Simulation summary

With r²SCAN+rVV10, we obtain for individual Li atom on a free-standing 1H-WS₂ membrane with a single-atom W vacancy (at the transition state for passing through) a distance from the sheet's mid-plane of 1.87 Å, a Bader charge of Li of 0.87 e, a Hirshfeld moment of Li of 0.00 μB, a net spin moment of 1 μB, a shortest Li-S distance of 2.19 Å and a deformation energy of the sheet of 0.49 eV.
With r²SCAN+rVV10, we obtain for Rh single atom + V_S(top) + V_S(bottom), nearest pair, in free-standing 1T-ZrS₂ monolayer (at the transition state for passing through) a distance from the sheet's mid-plane of 0.72 Å, a Bader charge of Rh of -0.55 e, a Hirshfeld moment of Rh of 0.05 μB, a net spin moment of 1 μB, a shortest Rh-S distance of 2.34 Å and a shortest Rh-Zr distance of 2.53 Å.
With r²SCAN+rVV10, we obtain for one Mo atom on a free-standing pristine TiS₂ monolayer with the octahedral 1T structure (at the transition state for passing through) a distance from the sheet's mid-plane of 0.33 Å, a Bader charge of Mo of 1.08 e, a Hirshfeld moment of Mo of 0.76 μB, a net spin moment of 0.02 μB, a shortest Mo-S distance of 2.28 Å and a shortest Mo-Ti distance of 2.60 Å.
With r²SCAN+rVV10, we obtain for one Cu atom on free-standing graphene with a six-atom hole (one ring) whose 6 rim atoms each carry one F (at the transition state for passing through) a distance from the sheet's mid-plane of 0.72 Å, a Bader charge of Cu of 0.86 e, a Hirshfeld moment of Cu of 0.29 μB, a net spin moment of 1 μB, a shortest Cu-F distance of 1.92 Å and a shortest Cu-C distance of 1.93 Å.